* the sixth transition state in the aqueous oxidation of the Ga-As bond of GaCl2(H2O)-AsH2 (a cluster model of GaAs) by Br2, 3 further explicit waters, etchant at 1 mol/L, multistep oxidation; at this point: As-Br forms and H transfer: B3LYP-D4/C-PCM Ga-As distance (bond to the leaving group) 2.510 Å, magnitude of the imaginary frequency 41 cm-1
* a-InGaZnO (In:Ga:Zn = 2:1:2), O atom (of those within 4 Å) whose 1s level changes most at an O vacancy (charge +2): HSE06 ΔSCF on r2SCAN geometries (remark: not checked against measurements; a learned potential made the glass; some sites include a lasting rearrangement of the glass) scatter (1σ) of the core-level O 1s binding-energy shift (over 16 sites) 0.53 eV